Simulation summary

[r²SCAN+rVV10] Si(110), with one H on each top Si atom, etch step (*Si)(*SiH)Si(OH)2 + H2O(g) + NH3(g) → (*SiH)Si(OH)3 + *SiH + NH3(g) (H2O breaking the Si-Si back bond, with NH3 as the proton's relay; once the site has reacted with 1 H2O), 1.25 nm² cell (remark: its k-points omit Γ, so the gap may be too wide): E_HOMO − E_vac of the slab before reaction = -5.18 eV, E_LUMO (slab, before reaction, vs. vacuum) = -3.14 eV, position of the slab's highest occupied electronic level after the step and loss of any gaseous product (vacuum level set to zero) = -5.36 eV, slab LUMO energy vs. vacuum after reaction, with any gas-phase product removed = -3.24 eV
[r²SCAN] N vacancy close to the GaN(11̄00)/SiO₂ interface, 0.5 Å from interface 1 on the GaN side (remark: one site in one model; one charge is only metastable; includes a wider rearrangement of the stack; the carrier is trapped on other atoms nearby; the same calculation in HSE06 missed its lab check): Fermi level position above the GaN VBM where the stable charge state changes between 0 and -1 = 2.40 eV
[HSE06] m-zirconium(IV) oxide, Nb–O complex (Nb_Zr–Oᵢ), charge -2, spin 1/2, about C1 symmetry, nucleus: Nb with 8 O at 2.04 to 2.39 Å, part of the defect and with the most spin (remark: transition-metal guests' couplings missed their lab check; much of the isotropic part may be the PAW potential's error; the PAW potential put a test molecule's isotropic part far off; the orbital term is left out, and may be large): A_iso(⁹³Nb) = -249 MHz
[transition-state theory with Eckart tunneling on PBE0-D3(BJ)//ωB97X-D3(BJ)] oxidative addition reaction CoH(PF₃)₃ + CH₄ → CoH₂(CH₃)(PF₃)₃ in the gas phase (remark: the same calculation in ωB97M-V missed its lab check on rates; may be far slower at low pressure): log10 of the high-pressure-limit rate constant (cm³ molecule⁻¹ s⁻¹) at 100 °C = -18.9, log10 of the high-pressure-limit rate constant (cm³ molecule⁻¹ s⁻¹) at 200 °C = -17.7, log10 of the high-pressure-limit rate constant (cm³ molecule⁻¹ s⁻¹) at 300 °C = -16.9, log10 of the high-pressure-limit rate constant (cm³ molecule⁻¹ s⁻¹) at 400 °C = -16.4
[r²SCAN] non-crystalline In–Ga–Zn oxide with [In]:[Ga]:[Zn] = 1:4:1, In atom (bonded to 5 O; to 4 O without the defect; 1.85 Å from the defect) at an O vacancy (charge +2; the missing O was bonded to 1 In and 2 Ga; nearest metals In at 1.8 Å, Ga at 2.2 Å, Ga at 2.5 Å, In at 3.2 Å and Ga at 3.5 Å) (remark: such values missed their lab check, which had only other elements; a learned potential made the glass; includes a lasting rearrangement of the glass; the sign means little, as η is near 1): ¹¹⁵In quadrupolar coupling constant C_Q = 102 MHz, electric field gradient asymmetry parameter = 0.97
[HISS] aluminium nitride, Zn–vacancy complex (Zn_Al–V_N), total spin moment of 1 μB in the +1 charge state and 0 μB in the 0 charge state: mass-weighted structural difference ΔQ = (Σ m_i ΔR_i²)^½ between charge states +1 and 0 = 2.95 amu^½ Å, largest shift in atomic position between the relaxed +1 and 0 charge states = 0.35 Å
[r²SCAN] Si dangling bond (backed by three C) with added SH near the interface of nitrided SiO2 on the polar faces of 4H-SiC, interface 1, nitrided SiO₂ against the Si face ((0001)) of 4H-SiC, 0.7 Å into the 4H-SiC (remark: one site in one model; the site was built around H, so may be tight; a lower structure may be missing; its depth differs with its charge; not checked against measurements): free-radical SH binding energy (positive for binding), total charge 0 unchanged = 3.30 eV, binding energy (positive if bound) relative to a free SH radical (Fermi level at the VBM of 4H-SiC) = 2.23 eV, binding energy (positive if bound) relative to a free SH radical (Fermi level at mid-gap of 4H-SiC) = 3.30 eV, binding energy (positive if bound) relative to a free SH radical (Fermi level at the CBM of 4H-SiC) = 3.14 eV
[HSE06//r²SCAN+rVV10] initially bare amorphous InGaZnO4, after adsorbing 3.4 HCl per nm², 1.16 nm² cell (remark: a rebuilt layer, which a real surface needn't reach; one patch of a glass that a learned potential made): surface-modification-induced change in vacuum level relative to the electrostatic potential at the slab center = -0.33 eV
[r²SCAN+rVV10] polar orthorhombic (Pca21) HfO₂ with Y on 6.25% of the cation sites and compensating vacancies on 1.56% of the O sites, ε = +2% (biaxial), (001) film, Hf₃₀Y₂O₆₃ SQS supercell, uniform P reversal along the tetragonal-mediated path (remark: the tetragonal structure is no minimum here, so the path may pass by others): average anion displacement relative to the cations = 0.496 Å, anion effective charge Z_eff averaged over its displacement = -1.86 e
[RPBE ΔSCF on r²SCAN+rVV10 geometries] adsorbate-free W(110), C atom (bonded to O and W, and to 3 W of the surface; C-O 1.38 Å, C-W 2.59 Å, C-surface W 2.02 to 2.29 Å; one of 2 alike) of intact adsorbed W(CO)6, surface coverage 0.88 nm⁻² (remark: its lab check passed, but had no case like this; partly dissociated, with a bond stretched by over 18%; at best metastable, as a reacted form is lower): C 1s core-level binding energy (CLBE, Fermi-level reference, aligned to one measured peak) = 284.38 eV
[PBEsol on HSE06 geometries] β-Ga2O3 in C2/m, Be on Ga's site next to S on O's site, charge 0, spin 1/2, on the Ga site with 4 O at a mean 1.84 Å and the O site with 3 Ga at a mean 1.91 Å, about Cs symmetry, nucleus: Ga with 4 O at 1.83 to 1.87 Å, 3.25 Å from the atom with the most spin, mean of 2 alike (remark: this charge is never the stable one): ⁶⁹Ga quadrupole coupling constant = 15.7 MHz, spin density integrated over the atom's Voronoi cell = 0.002 electrons
[rev-vdW-DF2] clean (001) surface of monoclinic HfO₂, ordered monolayer of the carboxylic acid C13H23F3O2 (R-COOH → RCOO* + H*, R = 12,12,12-trifluorododecyl, H* on a surface anion), Γ = 2.53 molecules nm⁻², 2/cell (remark: includes a rearrangement of the surface): n(gauche) for the tail bonds = 0 per cell, avg. no. of bonds to substrate = 2 per molecule, mean molecule–substrate oxygen–hafnium bond distance = 2.18 Å
[DD-r²SCAN] anatase titanium(IV) oxide in I4₁/amd, no. 141, N at the O position, total spin moment of 1 μB in the +4 charge state and 2 μB in the +3 charge state, with a metastable structure in the +4 charge state (remark: it has rearranged away from the named sites; one charge is never the lowest (negative U); from an extrapolated curve; such values missed their lab check): E_rel (q = +3, from the q = +4 geometry) = 3.86 eV
[r²SCAN+rVV10] Si₀.₅Ge₀.₅ (001) 2x1, clean, fully strained to Si, in-plane strain −2.0%, reaction BH3(g) → BH2* + H* (dissociative adsorption; BH2 goes to the Ge atom and H to the Si atom) at the two atoms of one dimer (bare Si and bare Ge), 2.36 nm² surface cell (remark: one random arrangement of the alloy): zero-point energy correction to the activation energy from the adsorbed state = -0.05 eV, zero-point energy correction to the transition-state energy relative to the separated reactants = 0.05 eV, zero-point energy correction to the adsorption energy before reaction = 0.10 eV
[transition-state theory on r²SCAN+rVV10] clean buckled-dimer Ge(100)-p(2×2), reaction AlCl3 → AlCl2* + Cl* (dissociative adsorption), 1.28 nm² surface cell (remark: this method missed its lab check on barriers; the saddle may be that of another motion): log10(k/s⁻¹) from the adsorbed state at 100 °C = 5.4, log10(k/s⁻¹) from the adsorbed state at 200 °C = 7.0, log10(k/s⁻¹) from the adsorbed state at 300 °C = 8.0, log10(k/s⁻¹) from the adsorbed state at 400 °C = 8.7
[TASK] Mg_Al at an interfacial Al dangling bond with three N back-bonds in Si₃N₄ on the polar faces of Al₀.₂₅Ga₀.₇₅N, Al₀.₂₅Ga₀.₇₅N side of interface 1 with Si₃N₄ (Al₀.₂₅Ga₀.₇₅N(0001), metal polarity), distance 0.7 Å (remark: one site in one model; one charge is only metastable; the same calculation in HSE06 missed its lab check): Fermi level position above the Al₀.₂₅Ga₀.₇₅N VBM where the stable charge state changes between 0 and -1 = 4.07 eV, Fermi level position above the Al₀.₂₅Ga₀.₇₅N VBM where the stable charge state changes between -1 and -2 = 4.28 eV
[optB86b-vdW on r²SCAN geometries] RuTi in Pm3̄m, no. 221, dissolved Cd, chemical potentials bounded by the elemental phases or spontaneous vacancy formation, competing compounds not considered (remark: the same calculation in r2SCAN missed its lab check; this route is in doubt): equilibrium activation energy for diffusion by the Ru vacancy mechanism, relative to its most stable site (Ru-rich limit) = 8.60 eV, equilibrium activation energy for diffusion by the Ru vacancy mechanism, relative to its most stable site (Ti-rich limit) = 4.94 eV
[ωB97M-V//ωB97X-D3(BJ)] the gas-phase dissociation Cr(C6H6)(CO)3⁻ → Cr(CO)3⁻ + C6H6 (remark: not checked against measurements; the double hybrid and the other functionals disagree; a ground state's spin is unsure; the ion is at best metastable; a dipole-bound anion wouldn't show in this basis): ΔE_diss(0 K) = 1.56 eV
[PBE0-D3(BJ)//ωB97X-D3(BJ)] gaseous InCl2(NiPr2), name: dichloro(diisopropylamido)indium (remark: not checked against measurements; the ion is at best metastable): adiabatic ionization energy = 7.42 eV
[HSE06 on r²SCAN+rVV10 geometries] ZnO in the flat-layer P6_3/mmc-type hexagonal structure (planarity imposed), with Na on 8.33% and Sc on 8.33% of cation sites, relaxed lattice parameters and positions (zero stress), one Zn₄₀Na₄Sc₄O₄₈ SQS, no configurational averaging (remark: not checked against measurements): VBM relative to wurtzite, aligned at the anions = -0.03 eV, conduction-band offset relative to the wurtzite phase, aligned at the anions = 0.04 eV
[r²SCAN with semicore states] amorphous In-Zn oxide (In:Zn = 1:2), Zn atom (bonded to 4 O at 1.90 to 1.99 Å) (the higher in coupling of 2 such), defect-free, quenched sample 5 (remark: such values missed their lab check; a learned potential made the glass): ⁶⁷Zn quadrupolar coupling constant C_Q = 13.4 MHz
[B3LYP-D4/C-PCM with no outer waters] [Sr(NO₃)(OH)(H₂O)₆](aq), distorted dodecahedral, singlet, ligand bound by 1 O; ligand, in any protonation state: nitrate: distance between strontium and the coordinating oxygen of the ligand = 2.574 Å, shortest Sr–O(water) distance = 2.558 Å, longest Sr–O(aqua) distance = 2.648 Å, length of the Sr–O(H) bond = 3.052 Å
[r²SCAN] IrSi in Pnma, Ag migration by the vacancy mechanism, on Si's site, paired with a vacancy of Si, axes b < a < c, rich limits set by the pure elements or spontaneous vacancies, ignoring other compounds (remark: this method missed its lab check; diffusion in real samples may be far faster): activation energy of diffusion with equilibrium vacancies, Ir-rich = 2.62 eV, activation energy of diffusion with equilibrium vacancies, Si-rich = 4.08 eV
[r²SCAN+rVV10] tetragonal Hf₀.₇₅Zr₀.₂₅O₂:Ti (P42/nmc, Ti at 6.25% of cations), relaxed lattice parameters and positions (zero stress), one Hf₂₃Zr₇Ti₂O₆₄ SQS, no configurational averaging (remark: not checked against measurements; the tetragonal cell is distorted, and is tetragonal only on average; the cell is held, and may deform if free): mean optical dielectric constant = 4.90
[r²SCAN] amorphous In-Ga-Zn oxide (In:Ga:Zn = 1:1:4), Ga atom (bonded to 4 O; 2.65 Å from the defect) at interstitial H (charge -1; as H on metal; nearest metals Zn at 1.6 Å, Ga at 2.2 Å, Ga at 2.6 Å, Ga at 3.0 Å and Zn at 3.1 Å) (remark: not checked against measurements; a learned potential made the glass; usually not the lowest form at this charge; includes a lasting rearrangement of the glass; without the cell's charged background, about 0.2 eV higher per unit of positive charge; with the core hole its sign may differ): initial-state Ga 1s core-level shift (CLS) from the mean Ga binding energy in the defect-free film = 0.14 eV, initial-state Ga 1s core-level binding energy shift relative to the same atom in the defect-free structure = -0.04 eV
[r²SCAN molecular dynamics] clean (100) surface of aluminum, recoil ejection of Al from the surface, out-of-plane outward kick to Al, recoil energy 12.36 eV, surface bonds 12 Al-Al, 2.03 Å below the highest atom, 1.27 nm² cell, T 0 K, one MD run: local moment μ_Al (within atomic spheres, t = 118.74 fs) = 0.00 μ_B, local moment μ_Al (within atomic spheres, t = 135.32 fs) = 0.00 μ_B
[HSE06] c-diindium trioxide, Ge–Mg complex (Ge_In–Mg_In), defect charge +1, S = 1/2, In positions (6 × O, d_avg = 2.18 Å) and (6 × O, d_avg = 2.19 Å), ~C1 point symmetry (remark: a lower, rearranged state exists): total spin-up minus spin-down population of the Ge atoms = 0.00 electrons, total spin-up minus spin-down population of the In atoms = -0.02 electrons, total spin-up minus spin-down population of the Mg atoms = -0.01 electrons, total spin-up minus spin-down population of the O atoms = 1.03 electrons
[PW6B95-D3(BJ)//ωB97X-D3(BJ)] the reactant complex of the gas-phase abstraction CuCl + GeH3 → Cu + GeH3Cl, doublet (remark: not checked against measurements): ΔH_298 with respect to the isolated reactants = -124.4 kJ mol⁻¹
[r²SCAN] Ti diffusion along the Σ5 twist grain boundary on the (001) plane of fcc Rh (remark: this method missed its lab check; may depend on the cell's width): E_segr vs the solute in its ground-state site in bulk Rh (<0 = bound) = -0.16 eV
[r²SCAN molecular dynamics] clean (0001) surface of ruthenium, one impact of a neutral 50 eV Ar atom, impact along the surface normal, target point offset 0.1 Å from the center of the largest top-layer opening, initial lateral distances 1.46 and 1.58 Å to top Ru atoms, substrate temperature 0 K, depths referenced to the highest host atom, positive inward (remark: one trajectory, not a mean): projectile KE after 28.8 fs = 15.78 eV, projectile KE after 38.7 fs = 2.08 eV, projectile KE after 59.6 fs = 3.83 eV, projectile KE after 87.7 fs = 4.92 eV, projectile KE after 114 fs = 5.14 eV, projectile KE after 140.1 fs = 5.11 eV
[r²SCAN] amorphous In-Ga mixed oxide with a molar In-to-Ga ratio of 2:1, O atom (bonded to 4 In; 3.54 Å from the defect) at interstitial H (charge -1; as a hydroxyl; nearest metals In at 2.8 Å, In at 2.8 Å, In at 3.0 Å, In at 3.0 Å and In at 3.2 Å) (remark: not checked against measurements; a learned potential made the glass; metals trap two of the electrons, and in HSE06 such forms are almost never as stable as charge +1; includes a lasting rearrangement of the glass; without the cell's charged background, about 0.2 eV higher per unit of positive charge; with the core hole its sign may differ): initial-state O 1s core-level shift (CLS) from the mean O binding energy in the defect-free film = -0.01 eV, initial-state O 1s core-level binding energy shift relative to the same atom in the defect-free structure = 0.03 eV
[r²SCAN ΔSCF] red copper oxide in Pn3̄m, no. 224, Mg–Mg complex (Mg_Cu–Mg_Cu), charge +2, atom: Mg with 4 O at 2.00 to 2.03 Å, part of the defect (remark: such values missed their lab check, which had only other elements; the frozen core may make Mg's shifts 10 to 20% too large): Mg 2p XPS chemical shift vs. Mg on the Cu site (q = +1) = 0.78 eV, Mg 2p initial-state CLS vs. Mg_Cu (q = +1) = 0.85 eV, final-state relaxation contribution to the Mg 2p BE shift (reference: Mg on the Cu sublattice at charge +1) = -0.07 eV